Hf4Nb2O13 in Ima2, No. 46 | r2SCAN with the gap of HSE06, with independent particles | highest principal long-wave refractive index 2.32 | energy of the single oscillator that stands for its dispersion 8.4 eV
CaLu2Mg2Ti3O12 in I4_1/acd, No. 142 | r2SCAN with the gap of HSE06, with independent particles | highest principal long-wave refractive index 1.96 | energy of the single oscillator that stands for its dispersion 9.8 eV
LiInS2 in Fd-3m, No. 227 | r2SCAN with the gap of HSE06, with independent particles | highest principal long-wave refractive index 2.45 | energy of the single oscillator that stands for its dispersion 6.4 eV
rhombohedral perovskite LaAlO3 | r2SCAN with the gap of HSE06, with independent particles | highest principal long-wave refractive index 2.02 | energy of the single oscillator that stands for its dispersion 10.7 eV
γ-BiB3O6 | r2SCAN with the gap of HSE06, with independent particles | highest principal long-wave refractive index 2.01 | energy of the single oscillator that stands for its dispersion 9.2 eV
Lu2ScGaO6 in P2_1/c, No. 14 | r2SCAN with the gap of HSE06, with independent particles | highest principal long-wave refractive index 2.02 | energy of the single oscillator that stands for its dispersion 10.8 eV